First-principles data

According to r²SCAN+rVV10, Pm-3m NiAl(110) on Pnma CaZrO3(001) (remark: this method failed a lab check: work of separation) has a work of separation of 1.42 J/m².
At the r²SCAN+rVV10 with HSE06 band edges level, Li$_3$N(11$\bar{2}$0) on a tetragonal BaTiO$_3$(100) substrate, coincidence cell 2 shows a valence offset (film less substrate) of 2.20 eV and a conduction offset (film less substrate) of 0.921 eV.
At the r²SCAN+rVV10 level, Pm-3m HoMg(100) on P-43n Ag3PO4(100) (remark: this method failed a lab check: work of separation) shows a work of separation of 5.59 J/m².
According to r²SCAN+rVV10, corundum-structured Al$_2$O$_3$(01$\bar{1}$2) with a NiAl(110) overlayer (remark: this method failed a lab check: a work of adhesion's change between two substrates) has a work of separation of 1.20 J/m², a work of adhesion (at most twice the metal's surface energy) of 1.20 J/m² and a contact angle of 113 degrees.
According to r²SCAN+rVV10 with HSE06 band edges, MoSi$_2$(001)/trigonal GeO$_2$(10$\bar{1}$1) (remark: this method failed a lab check: a barrier's change between two metals on one substrate) has an electron barrier of 0.872 eV and a hole barrier of 4.56 eV.
At the r²SCAN with HSE06 band edges level, Au on Ge(111) shows an electron barrier of 0.638 eV and a hole barrier of 0.0146 eV. In experiments on Au on Ge, the Schottky barrier for electrons is 0.59 eV (300 K) and the Schottky barrier for holes is 0.07 eV (p-type).
According to r²SCAN+rVV10, the TiC(100)/MnTe(11$\bar{2}$0) interface has a shortest distance across of 2.06 Å and an interface dipole of 0.116 eV.
At the r²SCAN+rVV10 level, R-3m RbHoO2(10-11) on P4mm BaTiO3(110), fit 2 shows a work of separation of 1.01 J/m², a shortest distance across of 1.84 Å and an interface dipole of -3.17 eV.
According to r2SCAN meta-GGA, Na on Ga$_2$AsP(110) has an interface energy of -0.458 J/m².
At the r²SCAN+rVV10 with HSE06 band edges level, BaS$_3$(101) on a Si(111) substrate shows a valence offset (film less substrate) of -0.271 eV and a conduction offset (film less substrate) of 1.07 eV.
At the r²SCAN+rVV10 with HSE06 band edges level, AgBr(111) on a rhombohedral Al$_2$O$_3$(0001) substrate shows a valence offset (film less substrate) of 0.948 eV and a conduction offset (film less substrate) of -5.30 eV.
According to r²SCAN+rVV10, a Fe(100) contact to 1L-MoSe$_2$ has a unrelaxed work of separation of 1.12 J/m², a spacing of 2.44 Å, a work function of the contact of 3.84 eV and a change of vacuum level on adding the sheet of 0.482 eV.
According to r²SCAN+rVV10, the orthorhombic SrZrO$_3$(010)/BaZrO$_3$(100) interface has a work of separation of 2.74 J/m², a shortest distance across of 2.07 Å and an interface dipole of -1.27 eV.
At the r²SCAN+rVV10 with HSE06 band edges level, cubic HfO$_2$(110) on a tetragonal BaTiO$_3$(110) substrate shows a valence offset (film less substrate) of -0.0292 eV and a conduction offset (film less substrate) of 2.12 eV.
According to r²SCAN+rVV10, the Li(110)/HgPo(100) interface, coincidence cell 2 has a work of separation of 1.77 J/m², a shortest distance across of 2.73 Å and a contact potential of -1.69 eV.
At the a dielectric-dependent hybrid+SOC level, SrSn0.5Ti0.5O3/SrTiO3 on SrSn0.5Ti0.5O3(001) (remark: this method failed a lab check: barrier for electrons) shows an electron barrier from the first layer into the second of -1.22 eV.
According to r²SCAN+rVV10, Fdd2 Y3Ge5(001) on C2/m Sc2Si2O7(110) (remark: this method failed a lab check: work of separation) has a work of separation of 0.653 J/m².
According to r²SCAN+rVV10 with HSE06 band edges, CdI2 on SnS2 (remark: this method failed a lab check: barrier for holes) has a hole barrier from the lower sheet into the upper of -0.708 eV.
According to r²SCAN+rVV10, the Al(100)/cubic SrZrO$_3$(100) interface, coincidence cell 3 has a shortest distance across of 1.88 Å and an interface dipole of 3.79 eV.
At the r²SCAN+rVV10 level, the Ti$_3$InN(100)/rhombohedral CuAlO$_2$(01$\bar{1}$2) interface shows a shortest distance across of 2.04 Å and an interface dipole of 0.0650 eV.
At the r²SCAN+rVV10 with HSE06 band edges level, Ag(111)/MgB$_4$(100) (remark: this method failed a lab check: a barrier's change between two metals on one substrate) shows an electron barrier of 1.25 eV and a hole barrier of -0.578 eV.
According to r²SCAN+rVV10, the Au(111)/BaSi$_2$O$_5$(100) interface has a shortest distance across of 3.17 Å and an interface dipole of 1.07 eV.
At the r²SCAN+rVV10 level, the La$_4$O$_4$Se$_3$(110)/RbErS$_2$(10$\bar{1}$1) interface shows a work of separation of 1.02 J/m², a shortest distance across of 2.17 Å and an interface dipole of 0.272 eV.
According to r²SCAN+rVV10, the CaTiO$_3$(100)/trigonal SiO$_2$(10$\bar{1}$0) interface has a shortest distance across of 1.60 Å.